Computed values

GGA-PBEsol gives Ni4NaSb12 in Im-3 a DOS within ~0.4 eV of E_F of 0.522 states/eV per atom.
r²SCAN predicts that La2TiBiO6 in R3 has a magnetic moment per atom of 0.10 μ_B/atom.
GFN1-xTB (tight binding) gives Ga5P4As in I-4 (remark: without LO-TO splitting) a highest Γ-point phonon frequency of 339 cm-1.
GGA-PBEsol predicts that RbH8GaN4 in P4/n has a m_e* of 0.40 m0.
HSE06@PBE gives ordered Sn0.25Si0.75 in P-4m2 (+2.25% uniaxial strain along [110]) a theoretical bandgap of 0.73 eV.
LDA predicts that ordered Ti0.75Hf0.25 in P63/mmc has a ΔH_f of 0.02 eV per atom.
r²SCAN predicts that a sheet of Al4TeSeS2 has a mean nearest-neighbor separation of 2.414 angstrom, a thickness between the outermost atoms of 4.981 angstrom, a lattice parameter a of 3.753 angstrom, a lattice constant b of 6.471 angstrom and an average of the 4 shortest interatomic distances from the Al site of 2.476 angstrom.
PET-OMat-S (machine-learned potential) predicts that Nb3AsP2 in Cc has an arithmetic mean of the Voigt and Reuss shear moduli of 98.74 GPa, an E_Hill of 249.3 GPa, an energy relative to the C2 ordering of 2.471 meV per atom, a Poisson's ratio (Voigt–Reuss–Hill average) of 0.263, a longitudinal sound speed in the polycrystalline material of 6.680 km s⁻¹ and an isotropic aggregate V_S of 3.790 km s⁻¹.